{"formula": "CoCu", "sg": "P-3m1", "xc": "r2SCAN", "Co–Co nearest-neighbor distance [Å]": 2.46, "Cu–Cu nearest-neighbor distance [Å]": 2.49}
{"formula": "Cs2LiCr(CN)6", "sg": "Fm-3m", "xc": "r2SCAN", "shortest C–N bond length [Å]": 1.16, "shortest Cr–C bond length [Å]": 2.04, "shortest Li–N bond length [Å]": 2.18, "shortest Cs–N bond length [Å]": 3.84}
{"formula": "BaMgPd2", "sg": "R-3m", "xc": "r2SCAN", "shortest Mg–Pd bond length [Å]": 2.69, "shortest Ba–Pd bond length [Å]": 3.25}
{"formula": "C14H9Cl3N2", "sg": "P-1", "xc": "r2SCAN+rVV10", "shortest C–H bond length [Å]": 1.08, "shortest C–N bond length [Å]": 1.31, "C–C nearest-neighbor distance [Å]": 1.38, "shortest C–Cl bond length [Å]": 1.71}